regular Si-Si bond with added 2 H near the interface of SiO2 on relaxed Si0.5Ge0.5(001), 0.7 Å into the Si0.5Ge0.5 from interface 2 / DFT (r2SCAN) (remark: one site in one model; one charge is only metastable; the passivant doesn't stay bonded at the defect; the same calculation in HSE06 missed its lab check) / transition level above valence band of Si0.5Ge0.5 (+2/+1): -0.49 eV / transition level above valence band of Si0.5Ge0.5 (+2/0): -1.54 eV